compound  space group  functional  remark  result  experiment
AlN(10-10) (P63mc)/MgO(100) (Fm-3m) heterojunction, fit 2  -  r2SCAN+rVV10 with HSE06 band edges  -  valence-band edge of AlN above that of MgO 1.26 eV; conduction-band edge of AlN above that of MgO 0.211 eV  the interface of AlN with MgO: valence band offset = 0.2 eV (AlN's edge is the higher, film, XPS), conduction band offset = 1.5 eV (MgO's edge is the higher, film, XPS)
monolayer PdSe2/Ti3C2Cl2  -  r2SCAN+rVV10  -  ideal work of separation (unrelaxed) 0.231 J/m2; vertical distance between the monolayer and the surface 3.28 Å; contact work function 4.56 eV; E_vac(with sheet) − E_vac(without sheet) 0.0914 eV  -
Ag/AlAs(001) contact  -  r2SCAN with HSE06 band edges  this method failed a lab check: a barrier's change between two contacts on one III–V crystal; this method failed a lab check: a barrier's change between two nitrides or other such compounds on Si or Ge  n-type Schottky barrier 1.15 eV; p-type Schottky barrier 0.847 eV  -
junction between AlxGa1−xN (x = 0.625) and GaN, strained to AlN (0001)  -  HSE06 with spin–orbit coupling  this method failed a lab check: barrier for holes  valence-band edge of Al0.625Ga0.375N above that of GaN -0.599 eV  -
Mg4Ta2O9(0001) (P-3c1) on CdTe(111)B (F-43m)  -  r2SCAN+rVV10  -  work of separation W_sep 0.753 J/m2; closest atomic contact across the interface 2.23 Å; interfacial dipole -0.914 eV  -
Fm-3m Pt(111) on P63mc MgTe(11-20)  -  r2SCAN+rVV10  this method failed a lab check: work of separation  work of separation W_sep 1.66 J/m2  -
PbHfO4  I41/a  DD-r2SCANH with spin-orbit coupling  -  calculated band gap Eg 3.21 eV  -
Cu(111) on TeO2(101) (paratellurite structure)  -  r2SCAN+rVV10 with HSE06 band edges  -  n-type Schottky barrier 1.52 eV  -